Simulation summary

formula	space group	functional	volume [Å3/atom]
trigonal Ir<sub>3</sub>Be<sub>2</sub>Si	P-3m1	GGA-PBEsol	11